Relaxed structures from a DFT study of these cases:
- an O vacancy with added H near the interface of amorphous Al2O3 on β-Ga2O3(-201)
- an O vacancy near the interface of amorphous Al2O3 on β-Ga2O3(-201)

They can include metastable forms and reference structures, such as a clean host or a free molecule. Learned potentials proposed many of the starting structures, and made any amorphous part.

A periodic cell (Al48Ga60HO161, charge +3), relaxed in r2SCAN:
270
Lattice="10.5862 0 0 0.3246 10.5813 0 0 0 25.3893" pbc="T T T"
Al 0.451 9.943 0.034
Ga 5.955 8.693 0.136
Ga 3.668 6.667 0.217
Ga 7.821 0.156 0.432
Ga 9.874 2.259 0.351
Ga 1.684 4.238 0.459
O 3.377 4.864 0.812
O 5.446 6.946 0.776
O 7.605 9.074 1.024
O 0.983 2.666 1.08
O 0.395 5.52 1.071
O 4.758 9.966 1.1
O 9.586 0.473 1.174
O 3.876 1.921 1.244
O 6.202 4.029 1.158
O 8.383 6.141 1.163
O 6.651 1.447 1.263
O 2.603 7.707 1.28
O 10.484 8.498 1.302
O 1.842 10.436 1.312
O 8.805 3.396 1.401
Ga 6.467 5.884 2.014
Ga 4.339 3.767 2.087
Ga 2.076 1.608 2.24
Ga 8.695 8.027 2.188
Ga 3.206 9.286 2.18
Ga 1.036 7.194 2.252
Ga 5.067 0.804 2.433
Ga 7.269 2.906 2.494
Ga 9.383 4.956 2.485
Ga 10.843 10.12 2.636
O 4.935 5.325 3.116
O 7.113 7.372 3.143
O 2.758 3.226 3.154
O 3.316 0.391 3.3
O 5.503 2.537 3.336
O 9.896 6.724 3.26
O 7.665 4.648 3.358
O 2.077 6.038 3.425
O 4.288 8.194 3.414
O 1.491 8.838 3.405
O 9.257 9.453 3.45
O 0.628 1.085 3.489
O 6.461 10.259 3.501
O 8.331 1.771 3.595
O 10.524 3.933 3.566
Ga 3.784 6.506 3.97
Ga 5.985 8.545 4.023
Ga 1.659 4.367 4.078
Ga 7.795 0.108 4.161
Ga 10.011 2.273 4.16
Ga 9.77 6.88 5.138
Ga 3.207 0.52 5.163
Ga 5.391 2.647 5.202
Ga 7.574 4.767 5.215
Ga 1.396 8.953 5.252
O 4.911 0.956 5.716
O 7.091 3.078 5.75
O 9.28 5.204 5.728
O 0.868 7.274 5.738
O 3.085 9.427 5.747
O 4.235 3.846 5.936
O 1.504 4.489 5.94
O 6.419 5.966 5.939
O 3.679 6.607 5.87
O 8.62 8.056 5.945
O 5.874 8.711 5.901
O 7.699 0.26 6
O 2.073 1.719 5.962
O 9.882 2.392 6.004
O 10.806 10.167 5.978
Ga 4.866 5.383 6.944
Ga 4.114 8.351 6.947
Ga 0.516 1.138 6.986
Ga 8.12 2.027 7.019
Ga 2.692 3.255 6.974
Ga 10.303 4.142 6.994
Ga 1.914 6.232 6.962
Ga 7.064 7.491 6.959
Ga 9.244 9.592 6.986
Ga 6.269 10.484 6.977
O 9.333 0.775 8.005
O 6.562 1.443 8.012
O 0.934 2.9 7.998
O 8.745 3.571 8.023
O 3.125 5.02 7.985
O 0.362 5.66 8.009
O 5.297 7.123 7.978
O 2.541 7.78 7.958
O 7.474 9.226 7.99
O 4.73 9.892 7.983
O 1.553 0.071 8.221
O 3.735 2.196 8.211
O 5.905 4.325 8.215
O 8.093 6.429 8.222
O 10.279 8.528 8.225
Ga 3.254 0.508 8.761
Ga 5.42 2.648 8.789
Ga 7.591 4.762 8.809
Ga 9.79 6.85 8.792
Ga 1.395 8.964 8.765
Ga 3.014 5.135 9.849
Ga 5.208 7.24 9.842
Ga 7.371 9.353 9.848
Ga 9.219 0.902 9.856
Ga 0.814 3.03 9.853
O 0.325 1.349 10.427
O 2.512 3.459 10.416
O 4.698 5.58 10.446
O 6.891 7.679 10.446
O 9.058 9.803 10.427
O 3.141 0.633 10.626
O 8.067 2.098 10.644
O 10.237 4.222 10.636
O 1.855 6.322 10.644
O 4.039 8.431 10.61
O 1.281 9.083 10.63
O 6.21 10.56 10.609
O 5.319 2.767 10.655
O 7.496 4.889 10.681
O 9.69 6.979 10.665
Ga 1.381 0.268 11.626
Ga 6.502 1.516 11.632
Ga 2.494 7.857 11.624
Ga 10.112 8.726 11.643
Ga 4.665 9.977 11.613
Ga 3.555 2.398 11.659
Ga 8.687 3.647 11.658
Ga 5.727 4.52 11.706
Ga 0.29 5.742 11.658
Ga 7.921 6.618 11.723
O 10.737 10.258 12.65
O 4.758 1.163 12.708
O 2.011 1.794 12.661
O 6.957 3.289 12.737
O 4.162 3.936 12.677
O 6.353 6.055 12.731
O 0.737 7.51 12.744
O 8.581 8.158 12.701
O 2.903 9.604 12.666
O 9.139 5.408 12.796
O 5.689 8.911 12.849
O 7.525 0.44 12.853
O 9.722 2.587 12.866
O 1.313 4.681 12.868
O 3.469 6.84 12.953
Ga 9.236 0.892 13.311
Ga 0.842 2.997 13.389
Ga 2.999 5.13 13.442
Ga 7.381 9.332 13.391
Ga 5.171 7.261 13.457
Al 2.824 9.751 14.425
Al 4.702 1.219 14.498
Al 6.907 3.373 14.521
Al 0.717 7.551 14.509
Al 9.148 5.503 14.612
O 6.332 1.75 15.007
O 4.478 10.167 14.961
O 8.549 3.871 15.135
O 0.206 5.984 15.13
O 1.317 0.246 15.173
O 9.109 0.928 15.17
O 0.761 2.917 15.233
O 5.683 4.513 15.211
O 2.214 8.241 15.157
H 10.185 8.746 15.249
O 2.898 5.054 15.262
O 5.346 7.367 15.315
O 7.31 9.447 15.259
O 3.561 2.311 15.351
O 8.037 6.705 15.361
Al 6.435 6.049 15.905
Al 1.912 1.737 16
Al 7.348 0.632 16.061
Al 4.084 3.901 16.09
Al 9.683 2.753 16.234
Al 5.54 9.044 16.16
Al 10.559 10.43 16.189
Al 1.39 5.146 16.451
Al 8.313 8.285 16.55
Al 2.364 8.308 16.962
O 5.71 0.114 17.088
O 7.999 2.137 17.149
O 0.118 1.388 17.15
O 10.497 4.187 17.199
O 8.814 10.083 17.158
O 1.52 6.786 17.345
O 3.957 9.066 17.264
O 2.67 4.161 17.424
O 6.938 5.246 17.393
O 6.69 8.082 17.383
O 1.032 9.454 17.426
O 2.633 1.042 17.547
O 5.113 3.502 17.679
O 9.306 7.218 17.698
Al 4.131 0.154 17.917
Al 6.98 3.403 18.094
Al 1.116 0.434 18.279
Al 8.209 5.941 18.378
Al 7.774 0.577 18.74
Al 3.82 4.12 18.729
Al 0.344 7.422 18.684
Al 10.219 4.114 18.929
O 8.464 4.244 18.979
O 6.615 1.93 19.209
Al 6.591 8.283 19.154
O 10.673 5.772 19.561
O 2.059 7.913 19.63
O 4.36 0.454 19.671
O 4.16 5.574 19.662
O 7.481 6.821 19.727
O 4.888 8.354 19.726
O 7.547 9.664 19.66
O 9.132 0.72 19.859
O 0.462 2.884 19.869
O 10.26 8.622 19.915
O 1.123 0.17 19.953
O 3.477 2.949 20.011
Al 3.576 7.183 20.121
Al 5.178 2.072 20.302
Al 1.933 3.095 20.836
Al 4.392 9.729 20.81
Al 10.533 1.303 20.92
Al 1.209 9.101 20.897
Al 8.997 9.637 20.887
O 5.793 3.727 20.975
Al 5.008 5.315 21.346
Al 0.307 5.833 21.315
Al 7.966 6.51 21.407
O 1.65 4.684 21.677
O 9.221 5.257 21.841
O 4.058 6.871 21.806
O 2.889 9.444 21.775
O 8.616 8.066 21.928
O 10.564 10.259 21.906
O 5.357 1.487 21.993
O 1.546 1.833 21.958
O 0.865 7.366 21.988
O 6.384 6.256 22.077
O 5.536 9.325 22.082
O 9.472 2.223 22.216
O 7.793 0.022 22.29
Al 6.135 0.085 22.755
Al 5.587 3.143 22.783
O 4.274 4.41 22.765
Al 5.456 7.654 22.835
Al 8.868 3.755 22.903
Al 9.237 0.659 23.232
Al 2.635 4.772 23.185
O 7.175 3.703 23.495
Al 3.088 9.422 23.575
Al 1.728 1.728 23.694
Al 0.963 7.383 23.738
Al 8.617 8.28 23.702
O 6.901 7.971 23.993
O 3.045 0.541 24.107
O 2.046 3.417 24.154
O 2.182 6.155 24.205
O 9.853 7.033 24.234
O 4.256 8.172 24.193
O 0.219 1.035 24.348
O 1.504 8.966 24.256
O 5.263 2.415 24.425
O 9.741 4.144 24.405
O 9.392 9.733 24.391
O 6.195 10.509 24.506
O 8.252 1.674 24.67
Al 4.473 0.965 25.168
Al 6.819 2.881 25.168
Al 9.578 5.652 25.304

A periodic cell (Al48Ga60HO161, net moment 1 μB), relaxed in r2SCAN:
270
Lattice="10.5862 0 0 0.3246 10.5813 0 0 0 25.3893" pbc="T T T"
Al 0.451 9.93 0.036
Ga 5.965 8.677 0.135
Ga 3.676 6.648 0.233
Ga 7.818 0.143 0.42
Ga 9.872 2.243 0.356
Ga 1.685 4.223 0.463
O 3.377 4.846 0.812
O 5.447 6.935 0.776
O 7.607 9.068 1.025
O 0.98 2.654 1.081
O 0.399 5.51 1.066
O 4.763 9.95 1.096
O 9.583 0.462 1.173
O 3.879 1.905 1.242
O 6.201 4.017 1.164
O 8.388 6.13 1.157
O 6.651 1.435 1.256
O 2.603 7.693 1.275
O 10.486 8.489 1.301
O 1.843 10.424 1.311
O 8.798 3.383 1.389
Ga 6.454 5.878 2.025
Ga 4.339 3.756 2.092
Ga 2.076 1.593 2.239
Ga 1.038 7.182 2.25
Ga 8.689 8.018 2.188
Ga 3.21 9.269 2.172
Ga 5.065 0.786 2.428
Ga 7.269 2.893 2.491
Ga 9.379 4.942 2.479
Ga 10.841 10.106 2.635
O 4.937 5.304 3.124
O 7.119 7.354 3.148
O 2.757 3.208 3.154
O 3.316 0.374 3.299
O 5.505 2.516 3.336
O 9.897 6.71 3.256
O 7.669 4.629 3.359
O 2.075 6.024 3.424
O 4.288 8.179 3.413
O 1.491 8.824 3.405
O 0.627 1.07 3.488
O 9.257 9.44 3.451
O 6.458 10.245 3.504
O 8.33 1.756 3.594
O 10.523 3.919 3.561
Ga 3.786 6.487 3.968
Ga 5.988 8.524 4.023
Ga 1.66 4.353 4.077
Ga 7.794 0.093 4.162
Ga 10.011 2.259 4.159
Ga 9.761 6.873 5.134
Ga 3.201 0.511 5.161
Ga 5.385 2.638 5.199
Ga 7.568 4.76 5.213
Ga 1.389 8.944 5.251
O 4.903 0.948 5.725
O 9.273 5.198 5.736
O 0.857 7.269 5.749
O 7.083 3.072 5.759
O 3.074 9.422 5.759
O 4.231 3.833 5.942
O 1.497 4.479 5.943
O 6.416 5.955 5.948
O 3.672 6.598 5.875
O 5.868 8.702 5.907
O 7.694 0.252 6.004
O 2.069 1.708 5.968
O 9.877 2.382 6.006
O 8.615 8.047 5.953
O 10.801 10.157 5.985
Ga 4.863 5.372 6.943
Ga 0.513 1.125 6.986
Ga 8.114 2.019 7.021
Ga 2.689 3.242 6.974
Ga 10.298 4.135 6.996
Ga 1.909 6.224 6.964
Ga 7.062 7.479 6.96
Ga 4.108 8.342 6.95
Ga 9.242 9.578 6.986
Ga 6.263 10.473 6.981
O 9.328 0.766 8.012
O 6.56 1.43 8.025
O 0.929 2.889 8.004
O 8.744 3.558 8.035
O 3.12 5.009 7.992
O 0.362 5.647 8.023
O 5.293 7.113 7.986
O 2.54 7.767 7.973
O 7.47 9.218 7.998
O 4.727 9.878 7.997
O 1.544 0.065 8.238
O 3.727 2.189 8.227
O 5.896 4.319 8.23
O 8.086 6.422 8.237
O 10.271 8.522 8.241
Ga 3.249 0.498 8.767
Ga 5.415 2.637 8.794
Ga 7.586 4.752 8.812
Ga 9.787 6.839 8.796
Ga 1.392 8.953 8.771
Ga 5.197 7.237 9.845
Ga 9.209 0.899 9.857
Ga 0.803 3.027 9.855
Ga 3.003 5.133 9.851
Ga 7.36 9.351 9.851
O 0.309 1.352 10.45
O 2.496 3.462 10.44
O 4.682 5.582 10.47
O 6.876 7.682 10.47
O 9.042 9.806 10.45
O 3.131 0.629 10.642
O 4.031 8.425 10.632
O 1.27 9.08 10.645
O 6.202 10.555 10.631
O 8.059 2.092 10.665
O 5.308 2.763 10.67
O 10.229 4.216 10.657
O 7.485 4.885 10.695
O 1.847 6.317 10.667
O 9.68 6.977 10.681
Ga 1.37 0.264 11.633
Ga 6.491 1.512 11.642
Ga 2.484 7.853 11.636
Ga 4.654 9.972 11.623
Ga 3.545 2.395 11.667
Ga 8.677 3.643 11.665
Ga 5.717 4.517 11.714
Ga 0.281 5.738 11.667
Ga 7.912 6.617 11.729
Ga 10.102 8.723 11.652
O 4.748 1.161 12.728
O 2.003 1.788 12.679
O 4.154 3.93 12.698
O 8.573 8.154 12.721
O 2.889 9.599 12.684
O 10.727 10.253 12.668
O 6.947 3.286 12.755
O 9.129 5.407 12.811
O 6.346 6.05 12.751
O 0.728 7.509 12.765
O 7.511 0.441 12.875
O 9.709 2.588 12.886
O 1.301 4.682 12.891
O 5.676 8.909 12.87
O 3.457 6.84 12.978
Ga 9.226 0.89 13.321
Ga 0.834 2.992 13.399
Ga 7.371 9.329 13.401
Ga 2.99 5.126 13.455
Ga 5.163 7.256 13.469
Al 2.806 9.749 14.44
Al 4.688 1.216 14.516
Al 6.894 3.371 14.533
Al 0.708 7.551 14.529
Al 9.135 5.504 14.62
O 6.318 1.75 15.028
O 4.459 10.165 14.972
O 8.536 3.875 15.145
O 0.192 5.982 15.144
O 1.3 0.25 15.176
O 9.1 0.936 15.181
O 0.75 2.921 15.245
O 5.673 4.515 15.219
O 2.203 8.24 15.181
O 2.886 5.055 15.279
O 5.334 7.363 15.333
H 10.176 8.739 15.259
O 7.293 9.443 15.27
O 3.546 2.311 15.367
O 8.025 6.704 15.371
Al 6.426 6.046 15.918
Al 1.892 1.732 16.017
Al 7.333 0.627 16.09
Al 4.07 3.902 16.106
Al 9.667 2.75 16.242
Al 5.526 9.046 16.173
Al 10.544 10.431 16.206
Al 1.373 5.145 16.466
Al 8.305 8.287 16.566
Al 2.347 8.309 16.996
O 5.681 0.108 17.08
O 7.995 2.147 17.15
O 8.814 10.073 17.149
O 0.114 1.393 17.155
O 10.48 4.184 17.208
O 3.946 9.06 17.277
O 2.647 4.16 17.441
O 6.932 5.242 17.403
O 1.495 6.785 17.352
O 6.683 8.082 17.395
O 1.025 9.466 17.424
O 2.618 1.036 17.555
O 5.092 3.516 17.672
O 9.293 7.205 17.703
Al 4.116 0.151 17.934
Al 6.962 3.392 18.109
Al 1.093 0.433 18.305
Al 8.205 5.931 18.387
Al 3.809 4.116 18.738
Al 0.325 7.419 18.712
Al 7.788 0.61 18.814
Al 10.216 4.101 18.942
O 8.459 4.236 18.987
O 6.597 1.934 19.199
Al 6.6 8.284 19.169
O 10.681 5.752 19.566
O 2.089 7.909 19.609
O 4.364 0.449 19.68
O 4.162 5.57 19.663
O 7.48 6.814 19.733
O 4.898 8.353 19.731
O 7.555 9.662 19.662
O 9.16 0.706 19.855
O 0.474 2.872 19.863
O 10.289 8.593 19.917
O 1.176 0.161 19.966
O 3.478 2.941 20.012
Al 3.591 7.18 20.131
Al 5.192 2.078 20.311
Al 1.936 3.074 20.844
Al 4.392 9.727 20.82
Al 10.529 1.278 20.913
Al 1.214 9.098 20.873
Al 9.046 9.622 20.862
O 5.8 3.727 20.982
Al 0.312 5.824 21.323
Al 5.014 5.302 21.357
Al 7.976 6.503 21.416
O 1.654 4.666 21.679
O 9.227 5.24 21.836
O 4.072 6.862 21.808
O 2.9 9.422 21.782
O 8.63 8.048 21.926
O 10.585 10.245 21.909
O 5.373 1.478 21.994
O 1.567 1.819 21.964
O 0.893 7.338 21.996
O 6.392 6.247 22.077
O 5.55 9.319 22.077
O 9.49 2.214 22.226
O 8.133 10.578 22.287
Al 6.156 0.075 22.754
Al 5.597 3.139 22.789
O 4.275 4.408 22.775
Al 5.471 7.65 22.841
Al 8.882 3.732 22.905
Al 9.245 0.653 23.222
Al 2.636 4.758 23.192
O 7.186 3.705 23.498
Al 3.093 9.411 23.579
Al 1.732 1.715 23.695
Al 0.972 7.371 23.74
Al 8.618 8.28 23.688
O 6.909 7.959 23.993
O 3.054 0.531 24.107
O 2.05 3.402 24.158
O 2.186 6.141 24.209
O 9.858 7.03 24.231
O 4.263 8.166 24.187
O 1.511 8.955 24.259
O 0.227 1.019 24.353
O 5.271 2.416 24.422
O 9.756 4.148 24.397
O 9.401 9.725 24.389
O 6.203 10.496 24.502
O 8.256 1.663 24.664
Al 4.492 0.964 25.16
Al 6.823 2.878 25.168
Al 9.582 5.648 25.3

A periodic cell (Al48Ga60HO161, charge +2, net moment 1 μB), relaxed in r2SCAN:
270
Lattice="10.5862 0 0 0.3246 10.5813 0 0 0 25.3893" pbc="T T T"
Al 0.441 9.935 0.035
Ga 5.95 8.683 0.141
Ga 3.662 6.659 0.237
Ga 7.804 0.149 0.425
Ga 9.862 2.252 0.351
Ga 1.681 4.226 0.471
O 3.37 4.856 0.811
O 5.432 6.944 0.783
O 7.603 9.067 1.016
O 0.975 2.651 1.072
O 0.391 5.507 1.072
O 4.753 9.96 1.099
O 9.574 0.467 1.162
O 3.872 1.914 1.245
O 6.19 4.026 1.167
O 8.38 6.132 1.161
O 6.644 1.445 1.254
O 2.59 7.704 1.277
O 10.476 8.494 1.299
O 1.833 10.431 1.309
O 8.789 3.392 1.384
Ga 6.445 5.886 2.024
Ga 4.333 3.766 2.092
Ga 2.068 1.6 2.239
Ga 8.683 8.025 2.189
Ga 3.2 9.278 2.173
Ga 1.03 7.191 2.252
Ga 5.056 0.797 2.431
Ga 7.262 2.902 2.49
Ga 9.372 4.95 2.483
Ga 10.834 10.115 2.632
O 4.93 5.312 3.128
O 7.112 7.362 3.149
O 2.749 3.218 3.151
O 3.309 0.383 3.301
O 5.501 2.523 3.338
O 9.892 6.718 3.258
O 7.664 4.636 3.362
O 2.069 6.034 3.426
O 4.282 8.188 3.414
O 1.483 8.834 3.405
O 9.251 9.449 3.448
O 0.619 1.077 3.486
O 6.454 10.254 3.501
O 8.325 1.765 3.592
O 10.517 3.926 3.56
Ga 3.78 6.497 3.962
Ga 5.982 8.535 4.016
Ga 1.652 4.362 4.072
Ga 7.789 0.103 4.157
Ga 10.005 2.265 4.154
Ga 9.765 6.879 5.134
Ga 3.203 0.517 5.161
Ga 5.388 2.644 5.199
Ga 7.571 4.765 5.213
Ga 1.392 8.951 5.248
O 4.905 0.955 5.721
O 9.276 5.205 5.733
O 0.86 7.277 5.747
O 7.085 3.079 5.757
O 3.076 9.429 5.757
O 4.235 3.84 5.94
O 1.501 4.486 5.938
O 6.421 5.961 5.946
O 3.676 6.605 5.87
O 8.62 8.053 5.95
O 5.872 8.708 5.9
O 7.696 0.258 5.998
O 2.073 1.715 5.964
O 9.88 2.39 6.002
O 10.805 10.164 5.982
Ga 4.867 5.38 6.937
Ga 4.113 8.349 6.943
Ga 0.517 1.133 6.978
Ga 8.118 2.026 7.015
Ga 2.693 3.25 6.967
Ga 10.302 4.142 6.989
Ga 1.913 6.231 6.957
Ga 7.066 7.487 6.952
Ga 9.246 9.586 6.978
Ga 6.267 10.48 6.974
O 9.332 0.774 8.004
O 6.564 1.438 8.016
O 0.934 2.898 7.996
O 8.748 3.567 8.027
O 3.125 5.019 7.984
O 0.366 5.655 8.014
O 5.298 7.122 7.978
O 2.545 7.774 7.965
O 7.475 9.225 7.99
O 4.732 9.887 7.988
O 1.55 0.073 8.228
O 3.732 2.197 8.217
O 5.903 4.327 8.221
O 8.092 6.43 8.229
O 10.277 8.531 8.232
Ga 3.255 0.507 8.752
Ga 5.42 2.646 8.78
Ga 7.592 4.761 8.8
Ga 9.792 6.848 8.782
Ga 1.398 8.962 8.757
Ga 9.223 0.905 9.848
Ga 0.816 3.033 9.846
Ga 3.016 5.14 9.842
Ga 5.212 7.243 9.836
Ga 7.375 9.356 9.842
O 0.322 1.358 10.437
O 2.508 3.47 10.424
O 9.056 9.812 10.438
O 4.696 5.589 10.455
O 6.889 7.689 10.457
O 3.144 0.636 10.625
O 10.242 4.222 10.644
O 4.047 8.431 10.619
O 1.287 9.087 10.629
O 6.216 10.56 10.614
O 8.073 2.098 10.651
O 5.322 2.77 10.653
O 7.499 4.892 10.68
O 1.861 6.324 10.652
O 9.694 6.984 10.664
Ga 1.387 0.271 11.619
Ga 6.505 1.518 11.625
Ga 3.557 2.404 11.649
Ga 2.5 7.859 11.622
Ga 10.118 8.729 11.635
Ga 4.67 9.978 11.607
Ga 8.689 3.65 11.652
Ga 5.731 4.524 11.7
Ga 0.295 5.745 11.651
Ga 7.926 6.624 11.715
O 4.761 1.169 12.704
O 2.016 1.798 12.663
O 6.962 3.297 12.738
O 4.168 3.938 12.68
O 6.361 6.058 12.735
O 0.745 7.519 12.746
O 8.589 8.162 12.706
O 2.913 9.611 12.671
O 10.746 10.258 12.652
O 9.146 5.419 12.793
O 7.524 0.446 12.86
O 9.72 2.593 12.874
O 1.314 4.691 12.877
O 5.69 8.92 12.862
O 3.472 6.848 12.963
Ga 9.24 0.892 13.296
Ga 0.845 3.002 13.381
Ga 3.005 5.133 13.44
Ga 7.388 9.334 13.389
Ga 5.178 7.263 13.455
Al 2.841 9.763 14.426
Al 4.71 1.235 14.487
Al 6.918 3.385 14.52
Al 0.734 7.562 14.507
Al 9.158 5.521 14.604
O 6.337 1.76 15.003
O 4.493 10.187 14.975
O 8.562 3.892 15.127
O 0.214 6.002 15.134
O 1.334 0.264 15.168
O 9.116 0.91 15.159
O 0.765 2.93 15.23
O 5.693 4.522 15.215
O 2.227 8.256 15.163
O 3.573 2.327 15.347
O 2.908 5.067 15.264
O 5.357 7.375 15.318
H 10.199 8.762 15.261
O 7.322 9.454 15.265
O 8.046 6.718 15.363
Al 6.446 6.055 15.909
Al 7.373 0.65 16.04
Al 1.927 1.757 15.99
Al 4.096 3.913 16.095
Al 9.69 2.781 16.237
Al 5.555 9.052 16.163
Al 10.589 10.444 16.172
Al 1.403 5.162 16.454
Al 8.316 8.285 16.554
Al 2.373 8.321 16.97
O 5.747 0.12 17.119
O 0.123 1.403 17.143
O 8.006 2.168 17.108
O 10.512 4.201 17.205
O 8.807 10.099 17.178
O 3.97 9.08 17.265
O 2.682 4.167 17.422
O 6.95 5.25 17.394
O 1.524 6.801 17.35
O 6.694 8.084 17.389
O 1.05 9.478 17.416
O 2.65 1.059 17.541
O 5.124 3.497 17.687
O 9.307 7.222 17.701
Al 4.146 0.166 17.919
Al 6.994 3.393 18.095
Al 1.132 0.457 18.265
Al 8.221 5.936 18.382
Al 7.706 0.505 18.702
Al 3.828 4.115 18.733
Al 0.337 7.436 18.697
Al 10.233 4.121 18.937
O 8.477 4.237 18.975
O 6.649 1.904 19.209
Al 6.583 8.254 19.165
O 10.672 5.782 19.568
O 2.054 7.929 19.628
O 4.369 0.453 19.67
O 4.147 5.576 19.659
O 7.484 6.805 19.733
O 4.881 8.348 19.725
O 7.552 9.629 19.678
O 9.121 0.753 19.832
O 1.068 0.197 19.936
O 0.472 2.895 19.882
O 10.248 8.642 19.905
O 3.478 2.943 20.008
Al 3.564 7.183 20.131
Al 5.204 2.082 20.306
Al 1.948 3.105 20.85
Al 4.394 9.729 20.812
Al 1.189 9.103 20.894
Al 8.985 9.557 20.934
Al 10.565 1.322 20.966
O 5.802 3.729 20.966
Al 4.998 5.303 21.345
Al 0.299 5.833 21.327
Al 7.955 6.484 21.421
O 1.648 4.69 21.683
O 9.217 5.239 21.836
O 4.046 6.867 21.808
O 2.878 9.46 21.761
O 10.551 10.261 21.893
O 5.366 1.483 21.988
O 1.556 1.836 21.965
O 0.855 7.37 21.99
O 8.611 8.028 21.954
O 6.368 6.25 22.073
O 5.535 9.32 22.079
O 9.456 2.211 22.196
O 7.787 0.008 22.265
Al 6.133 0.079 22.759
Al 5.586 3.142 22.787
O 4.261 4.402 22.756
Al 5.449 7.649 22.846
Al 8.862 3.74 22.905
Al 9.219 0.651 23.234
Al 2.633 4.775 23.198
O 7.173 3.712 23.495
Al 3.081 9.424 23.573
Al 1.727 1.728 23.708
Al 0.957 7.381 23.743
Al 8.598 8.252 23.731
O 6.885 7.951 23.999
O 3.045 0.541 24.105
O 2.042 3.417 24.157
O 2.177 6.158 24.206
O 9.85 7.015 24.24
O 4.243 8.175 24.185
O 1.495 8.97 24.245
O 0.209 1.03 24.335
O 5.26 2.42 24.419
O 9.748 4.133 24.394
O 9.384 9.72 24.376
O 6.194 10.499 24.505
O 8.243 1.662 24.651
Al 4.481 0.97 25.164
Al 6.807 2.884 25.169
Al 9.574 5.63 25.308
